DFT results

MoOCl4 adsorbed on a full inhibitor layer of ethanol (bound by EtOH + OH* → C2H5O* + H2O; 3.4 per nm²), less one molecule per cell, on amorphous SiO2 surface bearing 4.1 OH groups per nm² (surface cell area 1.45 nm²) was studied in r2SCAN+rVV10 (remark: not checked against measurements; one patch of a glass that a learned potential made; the slab has a lower form), where its ΔE_ads for the molecularly adsorbed state (negative = stable) equals -1.00 eV.